Calculated properties

compound	space group	functional	remark	result
BaZr2F10 (barium zirconium fluoride)	#15	r2SCAN with HSE06 band edges	only lower bounds	p-type doping limit above the VBM 1.17 eV; depth of the n-type pinning level below EC 0.64 eV
Pb3ZrTi2O9	Pmm2	r2SCAN with HSE06 band edges	only lower bounds	p-type doping limit above the VBM 0.72 eV; depth of the n-type pinning level below EC 0.98 eV
wurtzite boron nitride	-	r2SCAN with HSE06 band edges	-	p-type doping limit above the VBM -0.58 eV; depth of the n-type pinning level below EC 1.05 eV
ordered BaSe0.25S0.75	#65	r2SCAN+rVV10 with HSE06 band edges	-	p-type doping limit above the VBM -0.13 eV; depth of the n-type pinning level below EC -1.51 eV
Sr2CuGaO3S	#129	r2SCAN with HSE06 band edges	-	p-type doping limit above the VBM -0.36 eV; depth of the n-type pinning level below EC 1.10 eV
ordered Cd0.5Zn0.5Te	#160	r2SCAN+rVV10 with HSE06 band edges	-	p-type doping limit above the VBM -0.42 eV; depth of the n-type pinning level below EC 0.02 eV
wurtzite gallium antimonide	#186	r2SCAN+rVV10 with HSE06 band edges	-	p-type doping limit above the VBM -0.99 eV; depth of the n-type pinning level below EC -0.15 eV
ilmenite-type zinc metastannate	#148	r2SCAN with HSE06 band edges	-	p-type doping limit above the VBM 2.01 eV; depth of the n-type pinning level below EC -0.65 eV
silver copper sulfide (AgCuS)	#62	r2SCAN with HSE06 band edges	only lower bounds	p-type doping limit above the VBM -0.22 eV; depth of the n-type pinning level below EC 0.54 eV
GST124 (GeSb2Te4)	#160	r2SCAN+rVV10 with HSE06 band edges	Its two limits cross in one growth, so at every Fermi level some native defect's formation energy is below zero, and by these energies the crystal would disorder or decompose in that growth	p-type doping limit above the VBM -0.04 eV; depth of the n-type pinning level below EC 0.56 eV
lithium hydride (LiH)	#225	r2SCAN with HSE06 band edges	-	p-type doping limit above the VBM 1.98 eV; depth of the n-type pinning level below EC -0.06 eV
NaCa2IO6	P21/c	r2SCAN with HSE06 band edges	only lower bounds	p-type doping limit above the VBM 2.20 eV
Ba2In2O5	Ima2	r2SCAN with HSE06 band edges	-	p-type doping limit above the VBM 0.24 eV; depth of the n-type pinning level below EC -0.31 eV
trirutile zinc antimonate	-	r2SCAN with HSE06 band edges	-	p-type doping limit above the VBM 1.58 eV; depth of the n-type pinning level below EC -1.44 eV
beta-lead tellurite	-	r2SCAN with HSE06 band edges	-	p-type doping limit above the VBM 1.44 eV; depth of the n-type pinning level below EC 0.85 eV
alpha-vanadium(V) oxide	-	r2SCAN+rVV10 with HSE06 band edges	-	p-type doping limit above the VBM 1.91 eV; depth of the n-type pinning level below EC -0.38 eV
wurtzite-stannite Cu2HgGeS4	Pmn21	r2SCAN with HSE06 band edges	-	p-type doping limit above the VBM 0.16 eV; depth of the n-type pinning level below EC 0.34 eV
MgZnS2	Pmc21	r2SCAN with HSE06 band edges	-	p-type doping limit above the VBM 0.22 eV; depth of the n-type pinning level below EC 0.11 eV
Mg2ZnSeS2	Cmc21	r2SCAN with HSE06 band edges	only lower bounds	p-type doping limit above the VBM 0.15 eV; depth of the n-type pinning level below EC 0.11 eV
C7H10N2	P21/c	r2SCAN+rVV10 with HSE06 band edges	-	p-type doping limit above the VBM 0.48 eV
Ca2NF	Fd-3m	r2SCAN with HSE06 band edges	-	p-type doping limit above the VBM 0.83 eV; depth of the n-type pinning level below EC 1.09 eV
Ag2GaBSe4	I-4	r2SCAN with HSE06 band edges	-	p-type doping limit above the VBM -0.24 eV; depth of the n-type pinning level below EC 1.12 eV
thorium nitride bromide (ThNBr)	#129	r2SCAN+rVV10 with HSE06 band edges	-	p-type doping limit above the VBM 0.96 eV; depth of the n-type pinning level below EC -0.73 eV
Te4O9	R-3	r2SCAN+rVV10 with HSE06 band edges	only lower bounds	p-type doping limit above the VBM 1.01 eV; depth of the n-type pinning level below EC 0.56 eV